Simulation summary

PtNiGe2 in Pmn21 by DFT-PBE -> cell volume per atom 15.4 Å3/atom
ordered Cr2S1.5Se1.5 in No. 146, neutral vacancy on the chromium sublattice (site 2 of 4), 30-atom cell by DFT-r2SCAN (remark: doubtful: the moment doesn't fit the electron count, so bands are partly filled on this k-mesh) -> theoretical energy separation between the highest filled and lowest empty states 0.000 eV, theoretical largest gap near E_F 0.246 eV
1T-TiS2 in P-3m1, neutral Ti vacancy, under +1.5% of biaxial strain in the (0001) plane, 27-atom cell, S-rich by vdW-DF-cx (remark: doubtful: it includes the strain energy of another functional's geometry) -> formation energy E_f 2.55 eV
MAX-phase Ti2AlN, neutral interstitial hydrogen, 32-atom cell, from the pure elements by DFT-PBEsol (remark: doubtful: it includes the strain energy of another functional's geometry) -> formation energy E_f -0.08 eV
intermetallic TiPt8 in No. 139, neutral titanium-on-platinum antisite (next to 11 Pt and 1 Ti), 27-atom cell, Pt-rich by DFT-PBE (remark: doubtful) -> formation energy E_f 1.33 eV
Ti3TeS2Se3, 2D form by DFT-r2SCAN (remark: doubtful) -> work function 5.30 eV
HfZrTa2Se8 (hafnium zirconium tantalum selenide) in No. 10, arsenic replacing selenium (next to 2 Hf and 1 Ta), 12.5% As by r²SCAN+D3(BJ) -> density of electronic states g(E) within roughly 0.4 eV on either side of the Fermi level 0.302 states/eV per atom
willemite-II Si3N4, neutral vacancy on the silicon sublattice, 28-atom cell, Si-rich by DFT (LDA) (remark: doubtful: it includes the strain energy of another functional's geometry) -> formation energy E_f 11.34 eV
AlBNSb in No. 156 by DFT-r2SCAN -> lattice constant a 3.412 Å, length of lattice vector c 5.764 Å
Be2CdZnTe3Se in No. 8, (010) surface plane, 10.3 Å film by DFT-PBEsol -> mean nearest-neighbour (NN) spacing 2.379 Å, separation of the film's two opposite outermost atomic planes 8.762 Å, shortest interatomic distance 2.140 Å
NaLiI6O16 in No. 81 by vdW-DF -> cell volume per atom 16.5 Å3/atom
Bi3SbSe2Te4 in No. 8, (010) surface plane, 6.4 Å film by DFT-PBEsol -> theoretical energy band gap 0.00 eV
Ga3Al2InN6 (gallium aluminum indium nitride) in No. 157 by DFT-PBEsol -> cell volume per atom 11.6 Å3/atom
CoSi (cobalt silicide), slab cut parallel to the (001) plane, about 9 Å thick, with Ru for the outermost Co by DFT (LDA) -> work function 4.69 eV
K2SbNbO6 in No. 25, barium replacing potassium, 1 in 8 by DFT-r2SCAN (remark: doubtful) -> substitution energy E_sub -2.54 eV
ordered Ni2Ge0.25Si0.75 in No. 6 by DFT-PBE -> density of electronic states g(E) within roughly 0.4 eV on either side of the Fermi level 0.427 states/eV per atom